Simulation summary

Ra2MnSi2O7 (space group P-421m) was studied in r2SCAN+U, where its convex hull distance ΔE_hull equals 0.0 meV per atom, its density ρ equals 5.69 g/cm³ and its formation enthalpy with spin-orbit coupling equals -3.070 eV per atom.